Calculated properties

clean β2(2×4)-reconstructed GaAs(001), reaction Sb(CH3)3(g) → Sb(CH3)2* + CH3* (dissociative adsorption) at the two atoms of one dimer (bare As and bare As), the dimer is a top one, 2.55 nm² cell
functional: r2SCAN+rVV10
bond distance of the new Sb-As bond in the product state: 2.65 Å
bond distance of the new C-As bond in the product state: 2.01 Å